compound  symmetry  case  functional  remark  result
monoclinic hafnium oxide  P21/c, #14  lanthanum-carbon pair (La_Hf–C_O), charge -2, spin 1/2, on the O site with 4 Hf at a mean 2.20 Å, about C1 symmetry, nucleus: O with 3 Hf at 2.03 to 2.10 Å, 2.84 Å from the atom with the most spin  DFT-HSE06  -  ¹⁷O hyperfine coupling (Axx + Ayy + Azz)/3 -6.06 MHz; ¹⁷O anisotropic HFCC A_aniso (A∥ = A_iso + 2A_aniso) -2.08 MHz; CQ(¹⁷O) -0.75 MHz; asymmetry of the EFG tensor 0.70; spin density integrated over the atom's Voronoi cell 0.015 electrons; atomic s spin population ρs (PAW sphere) 0.001 electrons
α-Al2O3  R-3c  La on Al's site next to a vacancy of O, charge -1, spin 1/2, about C1 symmetry, nucleus: O with 4 Al at 1.85 to 1.97 Å, 3.62 Å from the atom with the most spin  r2SCAN on HSE06 geometries  in a test radical the isotropic part was over 25% off the all-electron value  ¹⁷O hyperfine coupling (Axx + Ayy + Azz)/3 -48.3 MHz; ¹⁷O anisotropic HFCC A_aniso (A∥ = A_iso + 2A_aniso) -3.83 MHz